Simulation summary

When hexagonal Ti<sub>3</sub>SnB<sub>4</sub> (space group No. 187) is calculated with r2SCAN, the net magnetization is 0.00 μB per atom. When orthorhombic niobium oxytrifluoride (NbOF<sub>3</sub>) (space group No. 63) is calculated with r²SCAN+rVV10, the static dielectric constant κ is 62.7. When orthorhombic cesium octahydrotriborate (CsB<sub>3</sub>H<sub>8</sub>) (space group No. 36) is calculated with HSE06, the calculated minimum direct band gap is 7.35 eV. We ran PET-OMAD, anharmonic (SCPH) (on a structure that the potential relaxed and DFT didn't) on rhombohedral RbAsTe<sub>2</sub> (space group No. 166) (temperature: 300) and found that its lowest static phonon frequency in the supercell at 300 K (SCPH, machine-learned potential) is 25 cm-1, its static frequency of the softest cell-doubling mode at 300 K (SCPH, machine-learned potential) is 25 cm-1, its static frequency of the lowest-lying zone-centre optic mode, provided it is polar, at 300 K by SCPH with a machine-learning interatomic potential is 54 cm-1, its lattice anharmonicity σ from SCPH calculations at 300 K with a machine-learned force field is 0.42, its vibrational free energy at 300 K from SCPH with a machine-learned potential is -75.8 meV/atom and its dynamical stabilization temperature (SCPH, machine-learned potential) is 0.0 K.